Within HISS, an O vacancy holding one H in amorphous In-Zn oxide (In:Zn = 1:1) (remark: a learned potential made the glass; not checked against measurements) is found to have a σ over sites of the H insertion energy per atom, from H2 gas into the vacancy, empty charge state 0, filled charge state +1, EF = CBM of 0.37 eV and a σ over sites of the H insertion energy per atom, from H2 gas into the vacancy, empty charge state +2, filled charge state +1, EF = CBM of 0.42 eV.

Within r2SCAN, two H sitting in one O vacancy of amorphous Ga2O3 (remark: a learned potential made the glass; not checked against measurements) is found to have a σ over sites of the H insertion energy per atom, from H2 gas into the vacancy, empty charge state 0, filled charge state 0, EF = CBM of 0.07 eV and a σ over sites of the H insertion energy per atom, from H2 gas into the vacancy, empty charge state +2, filled charge state 0, EF = CBM of 0.41 eV.

Within HISS, the H_O defect, a single H in place of O, in a-InGaZnO4 (remark: a learned potential made the glass; not checked against measurements) is found to have a σ over sites of the H insertion energy per atom, from H2 gas into the vacancy, empty charge state 0, filled charge state +1, EF = CBM of 0.42 eV and a σ over sites of the H insertion energy per atom, from H2 gas into the vacancy, empty charge state +2, filled charge state +1, EF = CBM of 0.47 eV.